Calculated properties

[r²SCAN molecular dynamics] rearranged amorphous Si3N4 with F and NH, one impact of a neutral 15 eV Ar atom, normal incidence, aimed at a point 0.1 Å from the middle of the widest gap between the top atoms, trajectory passing 0.24 Å from H 1.7 Å below the top and 0.37 Å from N 2.5 Å below the top, slab at 0 K, at peak force on the projectile (remark: one trajectory, not a mean; a learned potential made the glass): total force on the impinging particle = 13.0 eV/Å, projectile–nearest N distance = 1.96 Å, projectile depth below the topmost host atom (negative if above) = 0.96 Å
[HSE06//r²SCAN+rVV10] initially bare GaAs(110), after adsorbing 8.9 Cl per nm², removal of one surface atom as AsCl3(g), 1.35 nm² cell (remark: not checked against measurements; a rebuilt layer, which a real surface needn't reach; an upper bound): E_rem, lowest value among the sites found, any ligands sourced from the surface = 2.33 eV
[PBEsol ΔSCF on r²SCAN+rVV10 geometries] diamond(100)-2×1, clean, symmetric-dimer model, C atom (in C5H7O2; bonded to O and 2 C, and to C of the surface) of reacted acetylacetone (enol) (split into C5H7O2 (on C) and H (on C)), 0.99 nm⁻² coverage (remark: other products may be lower): C 1s core ionization energy (relative to the vacuum level of the surface with no adsorbate, calibrated using one experimental peak) = 291.98 eV, EB(C 1s) − EB(substrate C 1s) = 0.92 eV
[transition-state theory with Eckart tunneling on ωB97M-V//ωB97X-D3(BJ)] ligand redistribution TiH3I(g) + SiH4(g) → TiH4(g) + SiH3I(g) (remark: not checked against measurements): log10 of the high-pressure-limit rate constant (cm³ molecule⁻¹ s⁻¹) at 100 °C = -25.6, log10 of the high-pressure-limit rate constant (cm³ molecule⁻¹ s⁻¹) at 200 °C = -22.4, log10 of the high-pressure-limit rate constant (cm³ molecule⁻¹ s⁻¹) at 300 °C = -20.5, log10 of the high-pressure-limit rate constant (cm³ molecule⁻¹ s⁻¹) at 400 °C = -19.3